Computed values

| compound | space group | theory | remark | DD-r2SCANH minimum direct gap minus fundamental gap [eV] |
|---|---|---|---|---|
| MgCd4Se5 | I-4 | DD-r2SCANH with spin-orbit coupling | - | 0.00 |
| Ho2VO4(PO4) | #119 | DD-r2SCANH | 4f levels left out | 0.00 |
| ScO2 (scandium dioxide) | #12 | DD-r2SCANH | - | 0.16 |
| Cu2ZnSiTe4 | I-4 | DD-r2SCANH with spin-orbit coupling | - | 0.19 |